First-principles data

DFT-PBEsol gives W2CoB2 (Immm) (-0.5% uniaxial strain along [100]) a longest B–neighbour distance in the first coordination sphere of 2.060 Å and a mean lateral strain ε$_{lat}$ of 0.154 %.
DFT-PBEsol gives Ge2 La1 Pd2 (I4/mmm, #139) (+1% uniaxial strain along [100]) a density of states N(E) averaged over approximately E$_F$ ± 0.2 eV of 0.552 states/eV per atom, a strain-induced change in total energy of 0.583 meV/atom and a σ (uniaxial, tension positive) of 1.162 GPa.
DFT-PBE gives N2 Sc1 Y1 (C2/m, #12) a unit-cell edge length a of 11.06 Å, a unit-cell edge length b of 3.339 Å, a unit cell dimension c of 5.799 Å, a mass density of 5.098 g/cm^3, a mean nearest-neighbour distance of 2.304 Å and an angle β between the conventional lattice vectors a and c of 100.1 °.
DFT-PBEsol predicts that In2AlAs2Sb (P3m1) (-0.8% biaxial strain in the (0001) plane) has a strain-induced change in total energy of 1.285 meV/atom and a mean in-plane normal stress in the tension-positive convention of -0.902 GPa.
DFT-PBE gives Ge1 N4 Si2 (P2$_1$/m, #11) (+1.6% biaxial strain in the (001) plane) an electron band mass of 0.41 m_e.
DFT-PBEsol gives Fe1 Li2 Ni1 O4 (I$\bar{4}$m2, #119) a calculated band gap E$_g$ of 0.00 eV.
DFT (r2SCAN) gives Hf2 K1 O6 Sc1 (Amm2, #38) a hole effective mass m$_h$* harmonically averaged over directions of 1.758 m_e.
Measurements on unstrained SiC (3C, F-43m) find a smallest direct gap of 6.0 eV (298 K). GW (G0W0 from PBE) predicts that 2H-SiC (+1.12% shear strain between [0001] and [1-100]) has a calculated lowest direct band-gap energy E$_{dir}$ of 4.995 eV.